First-principles data

Al2 Cu2 Pd2 Ti1 Zr1 in P-4m2, substitutional tungsten impurity at the titanium site, 1 in 4 by r²SCAN+SOC (remark: doubtful: it includes the strain energy of another functional's geometry) -> substitution energy 2.38 eV
Ca1 Cu1 Ga2 Pt1 in I-4m2, neutral copper-on-gallium antisite, 25-atom cell by r2SCAN meta-GGA -> density of states within about 0.4 eV of the Fermi level 0.455 states/eV per atom
Ni4 Sn2 Y1 Zn1 in R-3m, (11-20) surface plane, 10.5 Å film by DFT (PBEsol) -> theoretical band gap 0.00 eV
Ag1 In1 Ti1 Zn1 in P4mm by r2SCAN meta-GGA -> lattice constant a 2.994 Å, lattice constant c 7.734 Å